{"formula": "VW2Si6", "sg": "C2/m, monoclinic", "case": "(010) face, 4.5-Å-thick slab", "xc": "r2SCAN+SOC", "work function [eV]": 4.50}
{"formula": "HfSeTe", "sg": "P3m1, trigonal", "case": "2D slab, 1-layer", "xc": "DFT (LDA)", "work function [eV]": 5.02}
{"formula": "TaWS2Te2", "sg": "Cm, monoclinic", "case": "2D slab, 2 ML", "xc": "DFT (LDA)", "remark": "doubtful", "work function [eV]": 5.76}
{"formula": "Nb (niobium)", "case": "(110)-oriented film, ca. 12 Å thick, outermost niobium exchanged for vanadium", "xc": "DFT-PBE", "work function [eV]": 3.81}
{"formula": "Hf4ZrC2N3", "sg": "Imm2", "case": "(010) surface, 9.2 Å film", "xc": "DFT-PBE", "work function [eV]": 2.61}
{"formula": "rutile MoO2", "sg": "P42/mnm", "case": "(001) surface, 4.0 Å film", "xc": "DFT-r2SCAN", "remark": "doubtful", "work function [eV]": 3.40, "observed": "MoO2 (P21/c): work function = 5.9 eV (photoemission spectroscopy)"}
{"formula": "TiS2", "sg": "P-3m1", "case": "sheet, 3 layers", "xc": "PBE+D3(BJ)", "work function [eV]": 5.82}
{"formula": "Co3Ge2", "sg": "P-6m2, hexagonal", "case": "(11-20) face, 5.8-Å-thick slab", "xc": "DFT-PBEsol", "work function [eV]": 4.91}
{"formula": "AlIr", "sg": "R-3m, rhombohedral", "case": "(11-20) face, 4.2-Å-thick slab", "xc": "DFT-PBE", "work function [eV]": 4.38}
{"formula": "TiGe2", "case": "(001) film, about 11 Å thick, with Mo for the outermost Ti", "xc": "DFT (LDA)", "work function [eV]": 4.62}
{"formula": "PtGe2 (platinum digermanide)", "sg": "Pnnm, orthorhombic", "case": "(010) face, 9.3-Å-thick slab", "xc": "optB86b-vdW", "work function [eV]": 4.83}
{"formula": "CoFe", "sg": "Cmmm, orthorhombic", "case": "(010) face, 6.0-Å-thick slab", "xc": "DFT (LDA)", "work function [eV]": 4.73}
{"formula": "CaAg", "sg": "Cmcm", "case": "(001) surface, 11.7 Å film", "xc": "DFT-PBE", "work function [eV]": 3.11}
{"formula": "rutile vanadium dioxide", "case": "(100) face, 9.1-Å-thick slab", "xc": "DFT (LDA)", "work function [eV]": 5.75, "observed": "VO2 (P21/c): work function = 4.81 eV"}
{"formula": "FeCoB2", "sg": "Pmn21", "case": "(100) surface, 6.0 Å film", "xc": "DFT-PBE", "work function [eV]": 4.98}
{"formula": "EuGe2-type calcium disilicide", "case": "(11-20) face, 5.8-Å-thick slab", "xc": "DFT-PBEsol", "work function [eV]": 4.05}
{"formula": "TaWGeSi3", "sg": "Amm2, orthorhombic", "case": "(010) face, 4.6-Å-thick slab", "xc": "DFT-PBE", "work function [eV]": 4.71}
{"formula": "VCoSi", "sg": "Pnma", "case": "(100) surface, 11.8 Å film", "xc": "RPBE", "work function [eV]": 4.56}
{"formula": "Au3AgIn", "sg": "P3m1, trigonal", "case": "(11-20) face, 4.6-Å-thick slab", "xc": "DFT (LDA)", "work function [eV]": 5.03}
{"formula": "WSiGe", "sg": "Cmmm, orthorhombic", "case": "(010) face, 8.0-Å-thick slab", "xc": "DFT (LDA)", "work function [eV]": 4.60}
{"formula": "WTe2 (tungsten ditelluride)", "case": "neutral W monovacancy in a sheet, 36-atom host supercell", "xc": "DFT-PBEsol", "work function [eV]": 4.40}
{"formula": "AuNiPdSn", "sg": "P3m1, trigonal", "case": "(11-20) face, 8.0-Å-thick slab", "xc": "DFT-PBEsol", "work function [eV]": 4.71}
{"formula": "GaSb (gallium antimonide)", "sg": "I-4m2, tetragonal", "case": "(100) face, 10.9-Å-thick slab", "xc": "DFT-r2SCAN", "work function [eV]": 4.53, "observed": "GaSb (F-43m): work function = 4 eV (single crystal, (100) face, p-type)"}
{"formula": "WSSe", "case": "I substituting for S in a sheet, 1 in 12", "xc": "DFT-PBE", "remark": "doubtful", "work function [eV]": 3.51}